amorphous Al2O3 with a surface OH density of 7.2 nm⁻², surface Al atom (bonded to 5 O, and to N of the adsorbate; 1.9 Å below the adsorbate-free surface's top heavy atom) beside intact adsorbed pyridine, coverage 0.90 per nm² by PBEsol ΔSCF on r²SCAN+rVV10 geometries (remark: one small patch, and a learned potential made the glass; the surface is metastable, as it has a lower form; its calibration, in a metal, may not carry over) → aluminum 2p3/2 ionisation energy referred to the adsorbate-free surface's vacuum level after calibration against a single measured line 79.38 eV